Computed values

reaction cyclo[C(C)CHCHCHCH]* → CHCHC(C)CHCH* on Si-terminated HfSi(210) (axes b < c < a) by optB88-vdW//rev-vdW-DF2 (remark: not checked against measurements) -> reaction energy (each species adsorbed separately) 0.57 eV
aqueous cleavage of the Si-H bond of Si-H at a corner of a ten-atom cage cut from silicon and capped with H, as on a (111) face (a cluster model of silicon) by OH⁻ with N(CH3)4⁺, 3 additional explicit water molecules, 1 M preassociated etchant, associative pathway by ωB97M-V/C-PCM//B3LYP-D4 (remark: this method missed its lab check; the change with temperature is unreliable) -> log10 of the Eyring rate per bond in s⁻¹ (80 °C, 1 mol/L of preassociated etchant) 0.5
Nb_Cu in Cu(100) (site depth 5.4 Å) by RPBE on rescaled rev-vdW-DF2 geometries (remark: the same calculation in rev-vdW-DF2 missed its lab check on pure metals) -> substitution energy (Nb taken from solid Nb, Cu returned to solid Cu) 1.07 eV
AlHI2 adsorbed on the Al-terminated NiAl(100) surface by optB88-vdW//rev-vdW-DF2 (remark: the same calculation in rev-vdW-DF2 missed its lab check on binding energies) -> harmonic free energy of adsorption at 10 Pa (200 °C) -1.63 eV, harmonic free energy of adsorption at 10 Pa (300 °C) -1.37 eV, harmonic free energy of adsorption at 10 Pa (400 °C) -1.10 eV
TiN (titanium nitride) (space group No. 225), interstitial phosphorus (P(i)) diffusion, ground state P on a N site with the N atom pushed out, 1 bar P2, dilute limit, no compound formation by r²SCAN + harmonic transition-state theory (remark: not checked against measurements; the small cell strains the interstitial, raising its energy; the small cell strains the saddle, raising its energy; a lower path may have been missed) -> log10 of the permeability in atoms/(m s) (100 °C) -107.6, log10 of the permeability in atoms/(m s) (400 °C) -51.6, log10 of the permeability in atoms/(m s) (800 °C) -25.6
vitreous GeS2, reaction Ge-S + HCl → Ge-Cl + H-S of one molecule with one Ge-S bond, at the TS for cleavage of one typical Ge–S bond (length 2.21 Å, Ge–S–Ge angle 98°, Ge center bound to 4 S, departing S to 2 Ge) by r²SCAN+rVV10 (remark: a learned potential made the glass; leaves out any barrier to the bond's final parting) -> Bader charge of the attacked Ge 1.36 e, Bader charge of the leaving S -0.52 e, Bader charge of the molecule's Cl -0.60 e, Bader charge of the transferred H 0.27 e
2 H at a regular C–C bond near the interface of SiO2 on polar-faced 4H-SiC [model 4], 1.1 Å deep in 4H-SiC, interface 1, Si-face (0001) 4H-SiC/SiO2 by HISS (remark: one site in one model; a metastable level in HSE06; the same calculation in HSE06 missed its lab check) -> transition level above valence band of 4H-SiC (+1/0) 0.16 eV, transition level above valence band of 4H-SiC (-1/-2) 3.00 eV
quartz (silica) (space group No. 154), boron on the silicon site next to an interstitial potassium atom, lowest-energy configuration for each charge state by HSE06 hybrid DFT (remark: depends on the cell's size; it may have changed its form; not checked against measurements) -> change in formation energy at a hydrostatic volume change of +1.5% (charge 0) -79 meV, change in formation energy at -2% biaxial strain in the (001) plane (charge 0) 244 meV
Ir(111)-(2×2) with 0.25 ML of O in fcc sites, surface O atom (bonded to Ir, and to Ti of the adsorbate; 0.8 Å above the adsorbate-free surface's top heavy atom) beside intact adsorbed TiI4, adsorbed at a surface density of 0.98 × 10¹⁴ per cm² by r²SCAN ΔSCF on r²SCAN+rVV10 geometries (remark: its lab check passed, but had no case like this; at best metastable, as a reacted form is lower; a bond of the surface opens) -> core-level O 1s binding energy (from the Fermi level, calibrated to one measured line) 529.41 eV
gaseous Zr(NH2)2, name: diamidozirconium by binary-encounter-Bethe (BEB) theory on G0W0 levels//ωB97X-D3(BJ) (remark: not checked against measurements; a ground state's spin is unsure; spin-contaminated) -> electron-impact ionization rate coefficient (Maxwellian electrons, kT = 2 eV) 2.7e-15 m³/s, electron-impact ionization rate coefficient (Maxwellian electrons, kT = 3 eV) 1.1e-14 m³/s, electron-impact ionization rate coefficient (Maxwellian electrons, kT = 5 eV) 3.8e-14 m³/s, electron-impact ionization rate coefficient (Maxwellian electrons, kT = 10 eV) 1.3e-13 m³/s
monoclinic hafnium oxide (space group No. 14), scandium on the hafnium site next to zirconium on the hafnium site, charge +1, spin 1, about C1 symmetry, nucleus: Sc with 7 O at 2.11 to 2.21 Å, part of the defect, 2.16 Å from the atom with the most spin by HSE06 hybrid DFT (remark: transition-metal guests' couplings missed their lab check) -> principal ⁴⁵Sc hyperfine value (smallest in size) -11.0 MHz, principal ⁴⁵Sc hyperfine value (middle in size) -12.1 MHz, principal ⁴⁵Sc hyperfine value (largest in size) -12.8 MHz, core-polarization part of the isotropic ⁴⁵Sc hyperfine coupling 1.14 MHz
the gas-phase protolysis Hf(CH3O)2(OH)2 + H2O → Hf(CH3O)(OH)3 + CH3OH by PBE0-D3(BJ)//ωB97X-D3(BJ) (remark: the same calculation in ωB97M-V missed its lab check on transition metals' reaction enthalpies) -> reaction enthalpy at 298 K 9.7 kJ/mol